First-principles data

antipolar orthorhombic (Pbca) ZrO2 with Al on 6.25% of the cation sites, Si on 3.12% of the cation sites and compensating vacancies on 1.56% of the O sites, stress-free, one quasi-random Zr29Al2SiO63 cell by LDA (remark: not checked against measurements) → pseudocubic lattice parameter, shortest axis 4.982 angstrom, intermediate pseudocubic lattice constant 5.017 angstrom, longest pseudocubic lattice parameter 5.150 angstrom
antipolar orthorhombic (Pbca) Hf0.5Zr0.5O2 with Cr on 12.5% of the cation sites and compensating vacancies on 3.12% of the O sites, stress-free, one quasi-random Hf14Zr14Cr4O62 cell by PBEsol (remark: not checked against measurements) → pseudocubic lattice parameter, shortest axis 5.001 angstrom, intermediate pseudocubic lattice constant 5.024 angstrom, longest pseudocubic lattice parameter 5.180 angstrom
monoclinic (P21/c) HfO2 with N on 3.12% of the anion sites and compensating vacancies on 1.56% of the O sites, clamped to the polar phase's (001) plane at 0% biaxial strain, in its own lowest orientation, Hf32O61N2 cell by PBEsol (remark: not checked against measurements) → pseudocubic lattice parameter, shortest axis 5.020 angstrom, intermediate pseudocubic lattice constant 5.224 angstrom, longest pseudocubic lattice parameter 5.271 angstrom
Al-P co-doped m-HfO2 (P21/c), 3.12 cat% Al and 3.12 cat% P, unstressed, disorder represented by a single Hf30AlPO64 quasirandom cell by HSE06 (remark: not checked against measurements) → pseudocubic lattice parameter, shortest axis 5.114 angstrom, intermediate pseudocubic lattice constant 5.135 angstrom, longest pseudocubic lattice parameter 5.329 angstrom
monoclinic (P21/c) HfO2 where Y occupies 3.12% of the cation sites and H occupies 1.56% of the anion sites, unstressed, disorder represented by a single Hf31YO63H quasirandom cell by r²SCAN+rVV10 (remark: not checked against measurements) → pseudocubic lattice parameter, shortest axis 5.102 angstrom, intermediate pseudocubic lattice constant 5.184 angstrom, longest pseudocubic lattice parameter 5.273 angstrom
vacancy-compensated La-doped Pca2₁ HfO2, La on 6.25% of cation sites and vacancies on 1.56% of O sites, coherent with the (001) plane of the polar phase at -2% biaxial strain, in its own most stable orientation, one SQS supercell (Hf30La2O63) by r2SCAN (remark: not checked against measurements) → pseudocubic lattice parameter, shortest axis 4.956 angstrom, intermediate pseudocubic lattice constant 5.175 angstrom, longest pseudocubic lattice parameter 5.301 angstrom
tetragonal (P42/nmc) phase of ZrO2 doped with Ho on 18.8% of cation sites, with 4.69% of the O sites vacant for charge compensation, unstressed, disorder represented by a single Zr26Ho6O61 quasirandom cell by PBEsol (remark: not checked against measurements; nearer to cubic than to tetragonal) → pseudocubic lattice parameter, shortest axis 5.125 angstrom, intermediate pseudocubic lattice constant 5.129 angstrom, longest pseudocubic lattice parameter 5.131 angstrom
P21/c Hf0.5Zr0.5O2 with 18.8% of the cations replaced by Ho, charge-balanced by O vacancies at 4.69% site concentration, unstressed, disorder represented by a single Hf13Zr13Ho6O61 quasirandom cell by LDA (remark: not checked against measurements) → pseudocubic lattice parameter, shortest axis 5.138 angstrom, intermediate pseudocubic lattice constant 5.172 angstrom, longest pseudocubic lattice parameter 5.270 angstrom
Gd-doped antipolar orthorhombic Pbca Hf0.5Zr0.5O2 with 12.5% Gd on the cation sites and 3.12% charge-compensating O vacancies on the O sites, coherent with the (001) plane of the polar phase at 0% biaxial strain, in its own most stable orientation, one SQS supercell (Hf14Zr14Gd4O62) by PBEsol (remark: not checked against measurements) → pseudocubic lattice parameter, shortest axis 5.080 angstrom, intermediate pseudocubic lattice constant 5.122 angstrom, longest pseudocubic lattice parameter 5.257 angstrom
antipolar orthorhombic (Pbca) HfO2 with Sn on 6.25% of the cation sites, clamped to the polar phase's (001) plane at +2% biaxial strain, in its own lowest orientation, one quasi-random Hf30Sn2O64 cell by r²SCAN+rVV10 (remark: not checked against measurements) → pseudocubic lattice parameter, shortest axis 4.915 angstrom, intermediate pseudocubic lattice constant 5.116 angstrom, longest pseudocubic lattice parameter 5.340 angstrom
yttrium and tungsten co-doped ZrO2, antipolar orthorhombic phase (Pbca), at 12.5% and 6.25% of cation sites, respectively, unstressed, disorder represented by a single Zr26Y4W2O64 quasirandom cell by r2SCAN (remark: not checked against measurements) → pseudocubic lattice parameter, shortest axis 5.077 angstrom, intermediate pseudocubic lattice constant 5.123 angstrom, longest pseudocubic lattice parameter 5.288 angstrom
P21/c Hf0.75Zr0.25O2 with 6.25% of the cations replaced by Mg, charge-balanced by O vacancies at 3.12% site concentration, unstressed, disorder represented by a single Hf23Zr7Mg2O62 quasirandom cell by LDA (remark: not checked against measurements) → pseudocubic lattice parameter, shortest axis 5.069 angstrom, intermediate pseudocubic lattice constant 5.115 angstrom, longest pseudocubic lattice parameter 5.230 angstrom